Computed values

| formula | space group | case | functional | remark | result |
|---|---|---|---|---|---|
| AgTeI (010) surface | No. 12 | 10.5 Å film | PET-OMat-S (machine-learned potential) | - | surface energy 0.25 J/m² |
| Al<sub>2</sub>Cu<sub>3</sub>Pt<sub>2</sub> | No. 160 | - | r²SCAN+D3(BJ)-ATM | - | density of states within about 0.4 eV of the Fermi level 0.399 states/eV per atom |
| Au5Cu | P-62m | (10-10) surface, 12.7 Å film | optB88-vdW | doubtful: it includes the strain energy of another functional's geometry | surface energy 1.21 J/m² |
| ordered In<sub>0.5</sub>Ga<sub>0.5</sub>S | No. 186 | nanosheet, 1 layer | vdW-DF-cx | doubtful: it includes the strain energy of another functional's geometry | energy of formation -0.61 eV per atom |